DFT results

Formula & Symmetry & Functional & Result & observed \\
\hline
Mg$_{2}$RuH$_{6}$ & Fm$\bar{3}$m & r2SCAN+rVV10 & ρ 3.62 g/cc; energy above the lowest-energy combination of other phases -103 meV atom⁻¹; crystal binding energy relative to isolated atoms 3.11 eV atom⁻¹ & - \\
monazite-type LaAsO$_{4}$ & P2$_{1}$/c & DFT (r2SCAN) & ρ 5.53 g/cc; energy above the lowest-energy combination of other phases -186 meV atom⁻¹; crystal binding energy relative to isolated atoms 5.64 eV atom⁻¹ & - \\
zircon-type ScVO4 & I41/amd & DFT-PBEsol & ρ 3.82 g/cc & density = 3600 kg/m³, or 3.6 g/cm³ \\
PbPrCl$_{5}$ & P$\bar{6}$m2 & r2SCAN+rVV10 & ρ 4.70 g/cc; energy above the lowest-energy combination of other phases 268 meV atom⁻¹ & - \\